Simulation summary

Calculations on the B primary knock-on atom (PKA) in cubic BN (F-43m) (PKA bonded to 4 N, 184-atom supercell, T = 0 K, recoil about 3° off [100] and 53° from the direction to a bonded neighbor, impact parameter 0.2 Å with the B atom 3.6 Å ahead) with r²SCAN molecular dynamics (remark: not checked against measurements; from the kinematics of one head-on collision with a free atom) yield a kinematic threshold energy Eth of incident Xe ions for any lasting lattice damage of 122 eV and a minimum incident electron energy to transfer the threshold displacement energy (any surviving defect) of 147 keV.